With RPA (VASP), we obtain for chemisorbed O on 1 ML Rh/Ag(111) a O adsorption energy at 1/4 ML of -2.68 eV.